Simulation summary

With PET-MAD-S 1.6 (machine-learned potential), we obtain for HfZrSiGe in Pmn2₁ an arithmetic mean of the Voigt and Reuss shear moduli of 75.81 GPa and a Hill Young's modulus E_H of 190.0 GPa.
With PET-OMat-S (machine-learned potential), we obtain for Fe₅PtNi₄ in P4/mmm an arithmetic mean of the Voigt and Reuss shear moduli of 90.92 GPa, a Hill Young's modulus E_H of 216.9 GPa, a C11 of 277.2 GPa, a C12 of -18.36 GPa, a C13 of 80.97 GPa and a C33 of 221.3 GPa.
Calculations on Ca₆AsNSb₂ in Fm-3m with PBEsol yield an effective mass of electrons of 0.22 m_e.
Calculations on zinc-blende ZnO with PBEsol yield a calculated max. energy gap near E_F of 0.578 eV and a calculated occupied-unoccupied gap of 0.578 eV. As measured, ZnO (F-43m) has a band gap of 3.27 eV (zinc blende).
Calculations on the (001) facet of cubic SrSi₂ (film 4.9 angstroms in thickness) with PET-OMat-S (machine-learned potential) yield a surface formation energy of 0.72 J/m2.
Calculations on a freestanding sheet of alpha-MgCl₂ (layer count 1) with PET-MAD-S 1.6+D3(BJ) (machine-learned potential) yield an energy of cleavage of 0.21 J/m2.
With PET-OMat-S (machine-learned potential), we obtain for Li₉Ge₄ in P6₃/mmc an E_form of -0.35 eV/atom.
Calculations on the (110) surface of AlN in F-43m (6.2 Å film) with SCAN yield an ionization potential of 5.98 eV. In the lab, AlN (P63mc) shows an ionisation energy of 9.5 eV (air-exposed epitaxial film, unchanged after sputter and anneal, synchrotron ARUPS).
Calculations on Sn2Ge3SiN8 in Pm with PBE yield a volume per atom of 13.6 Å³ per atom.
With PBE, we obtain for the (11-20) facet of Al₂NP in P3m1 (film 6.9 angstroms in thickness) (remark: doubtful: it includes the strain energy of another functional's geometry) a surface formation energy of 0.35 J/m2.
Calculations on A15 Nb₃In with PBEsol yield a DOS within ~0.4 eV of E_F of 1.321 states/eV per atom.
With PBE, we obtain for Ta₂Ti₂P₃N in I4/mmm (remark: doubtful: it includes the strain energy of another functional's geometry) an E_form of -0.77 eV/atom.
Calculations on a freestanding sheet of graphite (C) in P6₃/mmc (3 monolayers) with LDA yield an energy of cleavage of 0.18 J/m2.
Calculations on K₄ZnCd₃O₆ in P1 with MACE-MPA-0 (machine-learned potential) yield a volume per atom of 18.4 Å³ per atom.
Calculations on a neutral Ga monovacancy (site 1 of 3) in ordered Ga₀.₇₅Al₀.₂₅As in P3m1 (supercell of 32 atoms) with PBE+D3 (remark: doubtful) yield a total spin magnetic moment of the cell of 0.085 μB and a largest on-site spin moment of 0.015 μB.
Calculations on the (100) facet of TaNbAsP in Imm2 (film 5.0 angstroms in thickness) with PBE (remark: doubtful: it includes the strain energy of another functional's geometry) yield a surface formation energy of 2.40 J/m2.
Calculations on ordered OsGe₀.₂₅Sn₀.₇₅ in R3 with PBE yield a volume per atom of 17.5 Å³ per atom.
With r2SCAN+D4, we obtain for a freestanding sheet of ordered InSe₀.₅S₀.₅ in P3m1 (4 monolayers) (remark: doubtful) an ionization potential of 5.76 eV.
Calculations on a substitutional Bi impurity at the Te site (site 1 of 4) in Pt₃Se₂Te₄ in Cm (x_Bi = 8.33%) with PBE yield a DOS within ~0.4 eV of E_F of 0.333 states/eV per atom.
Calculations on body-centered cubic Mo with PBE yield a DOS within ~0.2 eV of E_F of 0.635 states/eV per atom and a mean Fermi velocity ⟨v_F⟩ of 7.807 10⁵ m/s.
Calculations on the (100) facet of PdNiGe₂ in Pmn2₁ (film 5.3 angstroms in thickness) with PBE yield a surface formation energy of 1.11 J/m2.
Calculations on a neutral O monovacancy (site 4 of 10) in Lu₄AlNbO₁₀ in Cc (32-atom host supercell, chemical potentials taken from the elemental phases) with PBEsol (remark: doubtful: it includes the strain energy of another functional's geometry) yield a formation energy E_f of 6.17 eV.
Calculations on a substitutional Ge impurity at the B site in AlBSb₂ in P-4m2 (substitution level 1/8) with LDA yield a calculated occupied-unoccupied gap of 0.000 eV.
Calculations on the (11-20) facet of Li₂ZrMoO₆ in R-3 (film 5.1 angstroms in thickness) with LDA yield a surface formation energy of 0.82 J/m2.